DFT results

According to DFT (PBE), a neutral interstitial oxygen atom in monoclinic indium gallium telluride (InGaTe2) in P2/m (24 atoms per supercell) has a maximum displacement of a host atom from its unrelaxed position of 0.536 Å. According to DFT (PBEsol), a (11-20) film of TaN (about 7 Å thick, with Nb for the outermost Ta) has an electronic density of states near the Fermi level (within about 0.2 eV) of 0.538 states/eV per atom. At the DFT (PBEsol) level, the (11-20) surface of GaAlNP in R3m (3.5 Å film) shows a valence band maximum below the vacuum level of 5.9 eV. At the PET-OMAD-S+D3(BJ) (machine-learned potential) level, monoclinic GeSb4Se8Sn in Cm shows a min. optical phonon freq. at Γ (imag. as negative) of 42.15 cm-1. At the PET-MAD-S 1.6 (machine-learned potential) level, the (001) facet of orthorhombic hafnium titanium nitride (Hf2TiN3) in Immm (film thickness 4.7 Å) shows a γ_surf of 3.1 J/m^2. According to SevenNet-0+D3(BJ) (machine-learned potential), a titanium-on-tin substitution (next to 6 S) in trigonal S3SeSn2 in P3m1 (+1% biaxial strain in the (0001) plane, 1/8 doping) has an energy of substitution of -2.5 eV. According to PET-MAD-S 1.6 (machine-learned potential), orthorhombic C2N3Nb6Si in Amm2 has a modulus of rigidity (Hill average) of 126.6 GPa, an E_VRH of 323.2 GPa, a largest normal-mode wavenumber at the simulation cell's Brillouin-zone center of 641.1 cm-1, a Poisson's ratio (Hill) of 0.276, a polycrystalline longitudinal sound velocity of 7.419 km s⁻¹ and a polycrystalline shear wave velocity of 4.124 km s⁻¹. At the DFT (PBEsol) level, the (0001) surface of Ti3AgS3 in P63/mmc (8.9 Å film) shows an electronic density of states near the Fermi level (within about 0.2 eV) of 0.794 states/eV per atom.